Q: What does ωB97M-V/C-PCM//B3LYP-D4 give for the aqueous cleavage of the Ge-N bond of Ge(OH)3-NHGe(OH)3 (a cluster model of the oxidised surface of a nitride of Ge) by water (3 further explicit waters, in pure water, associative path) (remark: this method missed its lab check; the change with temperature is unreliable)?
A: The log₁₀(k_TST/s⁻¹) per bond (pure H₂O, 80 °C) is 0.9 and the log₁₀(k_TST/s⁻¹) per bond (pure H₂O, 160 °C) is 1.1.